Computed values

r2SCAN+rVV10 run on (100)-oriented As4S3 surface (Pnma) finished: surface energy σ = 0.16 J m-2
DFT (r2SCAN) run on Ir3Ge (I4/mcm), (103) surface finished: surface energy σ = 2.37 J m-2
DFT (r2SCAN) run on (11-20)-oriented hexagonal perovskite Cl3CsMg surface finished: surface energy σ = 0.19 J m-2
r2SCAN+rVV10 run on (021)-oriented P surface (C2/m) finished: surface energy σ = 0.15 J m-2
DFT (r2SCAN) run on Mg3Rh5B2 (P4/mbm), (310) surface finished: surface energy σ = 1.86 J m-2
DFT (r2SCAN) run on (01-12)-oriented AgNi8Sc3 surface (R3m) finished: surface energy σ = 2.09 J m-2
DFT (r2SCAN) run on Bi6Zn2Ru8O27 (C2), (11-1) surface finished: surface energy σ = 0.97 J m-2
DFT (r2SCAN) run on (102)-oriented AlCo2 surface (P4/mmm) finished: surface energy σ = 2.43 J m-2